Simulation summary

Within a mean-field microkinetic model on rev-vdW-DF2 (worse than guessing on published processes), the Ti(CH3)Cl3/Si2Cl6/H2 thermal ALD process for TiSi2 on Si-terminated C54 TiSi2(111) (doses: 10 Pa for 2 s then 100 Pa for 10 s then 100 Pa for 10 s, with 5 s purges) (remark: this model missed its lab check; the model has no sink for the precursor's carbon, so any that stays limits growth; saturation is unsure, as dense layers rebuild the surface; no growth of TiSi2, with solid TiC favoured; that may be false, as this functional puts deposition too far uphill) is found to have a net Si loading per cycle at T = 100 °C of 0.00 atoms/nm² and a net Ti loading per cycle at T = 100 °C of 0.00 atoms/nm².

Within a mean-field microkinetic model on optB88-vdW//rev-vdW-DF2 (worse than guessing on published processes), thermal ALD of WSi2 on Si-terminated tetragonal WSi2(112) from WCl6, then Si2H6 (doses: 10 Pa for 2 s then 100 Pa for 10 s, with 5 s purges) (remark: this model missed its lab check; some by-products' volatility is assumed; saturation is unsure, as dense layers rebuild the surface; no growth of WSi2; that may be false, as this functional puts deposition too far uphill) is found to have a net Si loading per cycle at T = 200 °C of 0.00 atoms/nm² and a net W loading per cycle at T = 200 °C of 0.00 atoms/nm².